Relaxed structures from a DFT study of an N vacancy near the interface of amorphous Al2O3 on amorphous Si3N4

They can include metastable forms and reference structures, such as a clean host or a free molecule. Learned potentials proposed many of the starting structures, and made any amorphous part.

A periodic cell (Al104N143O156Si108, charge +1), relaxed in HSE06:
511
Lattice="11 11 0 -11 11 0 0 0 22.616" pbc="T T T"
Si 0.877 17.186 0.135
Si 0.878 6.183 0.157
Si 5.844 12.137 0.221
N 6.609 13.681 0.209
O 0.115 15.728 0.224
O 0.146 4.709 0.251
N 4.538 4.845 0.271
Si -5.069 12.08 0.3
N -4.385 13.668 0.281
N 4.536 15.854 0.27
N -0.225 1.91 0.429
N 0.102 10.229 0.431
N -0.265 12.926 0.398
O 0.011 7.512 0.515
O 0.025 18.516 0.504
N 0.149 21.227 0.456
Si -0.88 8.876 0.705
Al -8.982 9.885 0.75
Al 1.99 9.888 0.741
Si 6.006 15.198 0.749
Si -0.849 19.88 0.721
N 2.341 3.182 0.792
N 2.295 14.213 0.768
Si -4.994 15.207 0.771
Al -2.175 2.362 0.963
Al -2.167 13.404 0.964
O -2.436 11.626 1.098
O 8.632 11.563 1.106
Si -7.78 12.699 1.093
Si 3.169 12.728 1.065
N 2.205 6.015 1.187
N 2.201 17.017 1.167
Si 3.168 4.607 1.275
N -4.253 9.299 1.327
N 1.956 11.607 1.318
Si 3.156 15.604 1.268
Si 3.299 7.312 1.407
N 6.918 9.136 1.392
N -8.989 11.586 1.392
Si 3.302 18.297 1.393
Si 0.332 0.642 1.528
Si 0.29 11.654 1.497
N -2.215 6.029 1.654
N -2.231 17.056 1.669
N 6.094 11.588 1.805
Si -3.69 10.879 1.888
N -8.539 8.652 2.02
N 2.469 8.673 2.012
Si 7.519 10.708 1.984
N -1.536 8.984 2.242
N -4.564 4.675 2.327
N -4.561 15.677 2.346
N -1.477 19.984 2.274
N -6.322 7.034 2.407
N 4.685 7.005 2.389
Si -5.147 8.385 2.487
Si 5.841 8.361 2.52
N 4.036 12.868 2.541
Si -2.321 7.476 2.61
N -6.856 12.83 2.562
Si -2.373 18.51 2.624
N -2.162 3.16 2.678
Si -2.848 4.737 2.657
N -2.164 14.18 2.685
Si -2.848 15.759 2.671
N 3.71 4.468 2.959
Si 4.907 11.407 3.03
N 3.683 15.483 2.958
N -6.203 9.62 3.101
N 4.807 9.604 3.097
N -0.129 11.342 3.121
N -0.048 0.305 3.163
Si 5.115 5.476 3.171
Si 5.099 16.463 3.155
N -3.908 7.516 3.285
N 7.065 7.495 3.348
Si -6.448 11.331 3.338
Si 3.164 9.303 3.446
Si -7.843 9.201 3.463
Si -1.399 10.177 3.525
N -3.024 10.856 3.549
Si 9.704 10.124 3.597
N 8.104 10.79 3.635
Si -7.583 13.949 3.724
Si 3.359 13.935 3.708
N -8.107 10.932 3.942
N 2.807 10.956 3.881
N 1.727 2.5 3.973
N -1.539 7.204 4.049
Si 1.297 11.846 4.036
N 1.668 13.517 3.961
N 0.359 4.934 4.135
Si -9.662 11.844 4.081
N 0.35 15.953 4.141
N -1.585 18.211 4.076
Si -2.137 3.107 4.432
N -2.575 4.973 4.438
Si -2.151 14.118 4.44
N 5.611 11.722 4.54
N -2.582 15.97 4.456
N -5.429 11.727 4.591
Si -0.858 5.823 4.702
Si -3.762 6.464 4.67
Si -0.872 16.832 4.705
Si -3.755 17.454 4.71
N -5.301 5.669 4.769
N -5.3 16.654 4.791
Si 0.719 3.575 4.973
Si 7.218 11.447 4.97
Si -3.808 11.458 4.964
Si 0.697 14.583 4.972
N -8.255 8.771 5.108
N 2.743 8.809 5.104
N -1.051 9.555 5.113
N -0.961 20.498 5.165
N -3.345 13.206 5.286
N 7.685 13.197 5.287
N 4.016 13.799 5.334
N -6.963 13.813 5.361
N -0.753 2.787 5.481
N -0.779 13.806 5.494
Si -1.689 8.003 5.574
Si 2.691 10.508 5.575
Si -1.696 18.987 5.622
Si -8.264 10.449 5.669
N -9.813 11.199 5.68
N 1.131 11.248 5.66
Si 4.882 12.395 5.885
N -3.388 7.505 5.96
Si -6.103 12.433 5.96
N -3.391 18.482 6.013
N -0.753 6.718 6.205
N -0.762 17.693 6.224
N -3.807 10.329 6.324
N 7.21 10.319 6.336
Si -0.163 10.429 6.322
Si 5.201 5.549 6.419
Si 5.199 16.532 6.401
Si -0.128 21.41 6.359
N 1.497 3.731 6.51
Si 2.947 7.847 6.471
N 1.489 14.73 6.509
Si 2.93 18.797 6.479
N -7.177 11.299 6.643
N 3.792 11.293 6.601
Si 3.164 3.465 6.702
N -6.386 7.243 6.703
N 4.624 7.256 6.715
Si 3.16 14.445 6.684
Si -3.816 13.929 6.816
Si 7.175 13.909 6.801
N -1.278 11.522 7.042
N 9.748 11.513 7.042
N 3.783 15.962 7.037
N 3.786 4.975 7.052
Si -3.831 8.685 7.067
Si 7.165 8.684 7.091
Si -0.963 2.177 7.165
N 1.841 6.744 7.226
N 6.041 12.645 7.168
N -4.939 12.663 7.209
Si -0.967 13.18 7.17
N 6.279 15.389 7.243
N 1.828 17.718 7.236
N -4.722 15.397 7.264
Si -2.653 10.711 7.534
Si 8.368 10.702 7.537
Si 0.162 6.526 7.567
N -2.227 9.011 7.647
N 0.428 9.43 7.586
Si 0.149 17.501 7.584
N 0.44 20.419 7.623
N 8.788 9 7.654
N -2.379 2.887 7.811
N -7.835 8.995 7.792
N 3.179 8.994 7.825
N -2.377 13.901 7.822
Si 0.871 3.938 8.133
N -7.505 13.539 8.124
N 3.491 13.529 8.114
Si 0.874 14.925 8.135
Si 2.929 5.854 8.242
Si -6.455 8.014 8.221
Si 4.546 8.015 8.238
Si -7.477 11.849 8.245
Si 3.516 11.835 8.206
Si 2.934 16.832 8.242
N 0.252 2.391 8.467
N -0.311 5.088 8.458
N -4.83 8.443 8.54
N 0.249 13.383 8.47
N -0.312 16.069 8.481
N 6.172 8.446 8.562
Si -0.85 8.873 8.599
Si -9.186 9.655 8.629
Si 1.808 9.657 8.609
Si -0.847 19.858 8.622
N -8.963 11.326 8.816
N 2.034 11.324 8.804
Si -4.736 12.134 8.848
Si 6.256 12.118 8.808
N -0.332 7.382 8.966
N -3.399 11.052 9.043
N 7.61 11.052 9.038
Si -4.963 15.083 9.038
Si 6.033 15.074 9.017
N -0.335 18.364 8.982
N 2.144 4.609 9.065
N 2.146 15.596 9.069
N 3.815 6.898 9.385
N -6.234 11.504 9.392
N 4.762 11.484 9.362
N 3.81 17.902 9.37
Si -2.716 3.253 9.472
Si -2.706 14.269 9.482
Si 3.257 3.443 9.594
N -3.502 4.82 9.573
N -4.294 13.573 9.587
N 6.695 13.559 9.551
Si 3.261 14.426 9.585
N -3.497 15.835 9.584
Si 1.177 1.546 9.68
Si 1.181 12.537 9.675
Si -0.422 6.045 9.945
N -1.092 9.809 9.951
N -6.338 15.323 10.003
N 4.662 15.322 9.986
Si -0.417 17.028 9.964
N -1.09 20.8 9.967
N 1.594 9.155 10.246
Si -4.815 8.45 10.281
Si 6.185 8.45 10.297
N 1.602 20.151 10.259
Si -2.621 10.339 10.427
Si 8.378 10.338 10.43
N 2.331 2.46 10.625
N 2.34 13.446 10.623
Al -7.935 8.124 10.697
Al 3.06 8.132 10.694
N -1.659 3.08 10.813
O -4.707 6.758 10.828
O 6.294 6.761 10.847
N -6.307 9.112 10.825
N 4.694 9.114 10.845
N -1.647 14.089 10.819
Si -3.339 5.749 10.893
O -1.791 6.196 10.912
Si 0.292 10.054 10.941
Si 4.58 10.859 10.937
Si -3.338 16.753 10.912
O -1.781 17.178 10.941
N 0.266 0.843 10.971
Al 4.565 5.822 11.041
Si -6.426 10.853 10.955
N 0.269 11.841 10.971
Al 4.571 16.812 11.034
Si 0.296 21.055 10.951
O 0.708 5.921 11.063
O 0.721 16.917 11.073
N -3.53 9.057 11.191
N 7.472 9.058 11.199
Si -1.167 1.609 11.562
Si -1.163 12.612 11.56
N -2.355 11.449 11.658
N 8.647 11.443 11.664
O 3.43 6.914 11.942
O -7.756 11.123 11.917
O 3.257 11.113 11.926
O 3.438 17.904 11.935
N -5.326 11.424 12.134
N 5.677 11.438 12.118
Al -8.351 12.771 12.309
Al 2.651 12.764 12.308
Al -1.771 4.013 12.415
O -3.334 4.988 12.431
O -0.027 9.583 12.408
Al -1.769 15.022 12.419
O -3.34 15.987 12.446
O -0.016 20.589 12.42
O 4.958 5.186 12.81
Al 0.94 5.806 12.762
O 4.963 16.18 12.799
Al 0.943 16.804 12.773
Al -3.641 11.312 12.889
Al 7.353 11.312 12.888
Al -3.691 8.465 12.97
Al 7.302 8.472 12.98
O -7.011 13.772 13.089
O 3.99 13.771 13.083
O -1.191 2.334 13.176
O -1.187 13.335 13.177
O -0.433 4.711 13.257
O -0.432 15.714 13.266
O 1.989 4.451 13.354
Al -6.229 10.23 13.416
Al 4.737 10.241 13.383
Al -5.658 12.752 13.437
Al 5.345 12.755 13.432
O 1.989 15.446 13.354
Al -6.693 7.248 13.466
O -4.83 7.244 13.466
O 6.164 7.25 13.48
Al 4.299 7.257 13.475
O 1.428 1.715 13.711
O 1.13 7.193 13.71
Al -1.061 9.722 13.712
O 1.43 12.708 13.707
O 1.141 18.196 13.714
Al -1.063 20.727 13.716
Al -4.505 5.496 13.813
O -2.12 8.269 13.804
Al -4.509 16.502 13.826
O -2.123 19.274 13.808
Al 0.631 3.373 13.922
Al 3.681 4.412 13.945
O -7.062 8.855 13.904
O 3.93 8.864 13.912
O -4.374 9.848 13.899
O 6.618 9.859 13.893
O -3.922 12.777 13.925
O 7.079 12.78 13.923
Al 0.629 14.365 13.916
Al 3.683 15.407 13.938
O -2.254 10.91 14.243
O 8.746 10.913 14.248
O -6.519 11.582 14.49
O 4.48 11.585 14.481
O 3.813 6.173 14.785
Al -2.196 12.715 14.834
Al 8.801 12.713 14.838
O 3.82 17.168 14.777
O 0.282 9.859 14.88
O 0.281 20.864 14.885
Al 0.886 8.195 15.023
Al -9.999 11.537 15.047
Al 1 11.533 15.045
Al 0.886 19.2 15.024
O -3.135 5.971 15.082
O 5.958 15.284 15.148
O -3.136 16.977 15.091
O -5.038 15.291 15.162
Al -2.18 7.422 15.4
Al -2.18 18.428 15.406
O -2.25 3.426 15.49
O -2.251 14.422 15.492
Al -3.524 10.265 15.56
Al 7.472 10.267 15.557
O -0.492 1.259 15.712
O 0.557 3.576 15.699
O 3.395 3.688 15.669
O -0.497 12.254 15.706
O 0.555 14.565 15.691
O 3.392 14.683 15.66
O -0.47 7.389 15.962
O -0.47 18.398 15.962
O -8.665 11.131 16.112
O 2.335 11.124 16.106
Al -3.536 4.571 16.179
O 2.196 8.276 16.204
Al -6.744 11.266 16.208
Al 4.258 11.257 16.198
Al -3.526 15.577 16.19
Al 3.104 17.763 16.237
O 2.204 19.283 16.198
Al 3.105 6.762 16.251
O -2.89 8.77 16.333
O 8.109 8.777 16.338
O -4.967 10.688 16.448
O 6.032 10.687 16.448
O -2.832 11.866 16.422
O 8.167 11.867 16.427
Al -6.041 14.47 16.511
Al 4.954 14.462 16.503
Al -0.934 3.575 16.649
O 1.76 5.681 16.617
Al -0.932 14.571 16.649
O 1.754 16.684 16.587
Al 1.982 3.927 16.702
Al 1.977 14.933 16.686
O -6.111 12.766 16.887
O 4.885 12.76 16.884
Al 0.173 6.291 17.193
Al 0.168 17.287 17.183
Al -8.67 9.72 17.268
Al 2.326 9.719 17.268
Al -4.376 12.307 17.286
Al 6.619 12.302 17.289
O -1.216 16.185 17.337
O -1.211 5.186 17.357
Al -1.085 11.807 17.354
Al 9.922 11.809 17.36
O -4.173 14.191 17.361
O 6.819 14.19 17.35
O -4.199 5.67 17.561
O -7.021 10.122 17.6
O 3.978 10.112 17.592
O -4.198 16.671 17.575
O 4.155 17.818 17.646
O 4.157 6.817 17.659
O -1.401 2.486 17.963
O -1.404 13.486 17.969
O -1.445 10.192 18.06
O 9.56 10.196 18.066
O -6.437 15.152 18.109
O 4.554 15.156 18.093
Al -5.15 6.967 18.224
Al 5.852 6.968 18.237
Al -2.793 8.95 18.221
Al 8.206 8.957 18.226
O 1.537 3.398 18.326
O -4.636 8.603 18.3
O 6.364 8.604 18.307
O 1.501 14.421 18.31
O 0.488 0.804 18.387
O 0.485 11.799 18.355
O 1.329 9.261 18.6
Al -5.573 10.102 18.623
Al 5.418 10.101 18.627
O 1.335 20.265 18.6
Al 6.315 15.324 18.741
O 0.794 6.433 18.821
O -2.034 7.435 18.821
O -4.28 11.385 18.833
O 6.712 11.381 18.84
Al -4.681 15.32 18.755
O 0.822 17.434 18.798
O -2.026 18.444 18.826
Al 3.662 6.226 19.3
Al -0.029 10.281 19.276
Al 3.66 17.214 19.283
Al -0.03 21.278 19.283
Al 1.5 1.902 19.444
Al -1.796 5.752 19.357
Al 1.478 12.908 19.411
Al -1.821 16.77 19.382
Al -1.785 3.14 19.524
Al -1.793 14.158 19.524
O -3.076 4.456 19.597
Al 4.02 14.367 19.649
O -3.083 15.468 19.61
O 3.266 12.79 19.695
Al -6.977 14.38 19.666
O -0.645 4.446 19.773
O -5.63 6.148 19.828
O 5.369 6.165 19.847
O -7.706 12.793 19.755
O -0.658 15.475 19.768
Al 1.104 4.803 19.939
Al 1.264 7.819 19.862
Al 1.101 15.802 19.906
Al 1.274 18.815 19.851
O 2.949 4.799 19.985
O 3.075 7.722 19.994
O 2.946 15.788 19.975
O 3.087 18.715 19.989
O -2.997 9.438 20.088
O 8.006 9.443 20.09
O -6.461 10.157 20.164
O 4.521 10.161 20.159
O -5.293 14.428 20.214
O 5.705 14.421 20.187
Al -3.083 11.291 20.28
Al 7.904 11.282 20.3
O -0.146 8.778 20.409
O -1.205 11.258 20.442
O -2.877 13.088 20.376
O 8.124 13.075 20.365
O -0.132 19.777 20.407
O 9.801 11.25 20.468
Al -1.792 8.16 20.597
Al -1.783 19.182 20.607
O -9.566 11.531 20.737
O 1.407 11.524 20.695
O 1.068 3.139 20.933
O 1.039 14.137 20.906
Al -7.63 11.335 20.986
Al 3.328 11.343 20.957
O -1.898 6.428 21.074
O 1.136 17.308 21.147
O -1.92 17.454 21.09
O 1.135 6.305 21.167
Al -6.888 8.692 21.164
Al 4.099 8.704 21.173
Al -3.781 14.388 21.247
Al 7.227 14.397 21.215
O -5.08 8.078 21.454
O 5.914 8.099 21.484
Al -0.049 0.504 21.709
Al -0.06 11.514 21.687
Al -5.663 6.327 21.827
Al 5.332 6.34 21.849
O -4.216 11.064 21.76
O 6.76 11.063 21.797
O -8.108 9.755 21.893
O 2.867 9.763 21.881
Al -3.941 9.251 22.129
O -4.153 5.26 22.203
Al 7.068 9.243 22.182
O -4.16 16.259 22.22
O -2.2 3.723 22.285
O -2.158 8.734 22.289
O -2.217 14.746 22.288
O -2.116 19.784 22.29
N 4.194 12.189 22.405
Al -2.283 5.477 22.513
O -7.072 7.446 22.486
O 3.912 7.444 22.485
N -6.732 12.109 22.488
Al -2.293 16.5 22.531
Si 0.831 3.233 22.585
Si 0.798 14.248 22.559
